Ga2PN (P-4m2, No. 115) | r²SCAN | volume: 15 Å³ per atom
Se2SiO6 (P2_1/c, No. 14) | LDA | volume: 12 Å³ per atom
SnPtS4 (C2/m, No. 12) | PBE+D3(BJ) | volume: 20 Å³ per atom
ordered Mg1.5Zn0.5SiO4 (P-3m1, No. 164) | MACE-MPA-0+D3(BJ) (machine-learned potential) | volume: 11 Å³ per atom